Simulation summary

Q: What does HSEsol give for ordered Sc$_{0.5}$In$_{0.25}$Al$_{0.25}$N (space group Cm)?
A: The calculated minimum direct band gap is 2.607 eV.

Task: estimate the DFT (PBEsol) result for ordered Sr$_{0.5}$Ca$_{0.5}$PbS$_{2}$ (space group Imma).
Answer: calculated minimum direct band gap 2.008 eV

Q: What does hybrid DFT (HSE06) give for PbGeS$_{2}$O$_{8}$ (space group R$\bar{3}$m) (on the lattice of BaGeS2O8)?
A: The calculated minimum direct band gap is 4.424 eV.

Task: estimate the hybrid DFT (HSE06) result for LuZnF5 (space group C2/c).
Answer: calculated minimum direct band gap 7.405 eV

Q: What does DFT (LDA) give for CsTaO3 (space group Pm-3m)?
A: The calculated minimum direct band gap is 1.743 eV.

Task: estimate the DD-RSH-CAM result for AlLaF$_{6}$ (space group Fm$\bar{3}$m) (-1% uniaxial strain along [110]).
Answer: calculated minimum direct band gap 14.08 eV

Q: What does hybrid DFT (HSE06) give for Sr$_{5}$N$_{2}$Se$_{2}$ (space group C2/m) (+3% biaxial strain in the (001) plane)?
A: The calculated minimum direct band gap is 1.668 eV, the directional harmonic mean hole mass ⟨1/m$_{h}$*⟩⁻¹ is 1.622 m₀, the strain energy E$_{s}$ is 14.69 meV per atom and the average in-plane normal stress (+ tensile, − compressive) is 2.910 GPa.

Task: estimate the DD-RSH-CAM result for ordered Rb$_{2}$Na$_{0.5}$Li$_{0.5}$BP$_{2}$ (space group Cm).
Answer: calculated minimum direct band gap 3.164 eV and median photon energy of the optical transitions 5.947 eV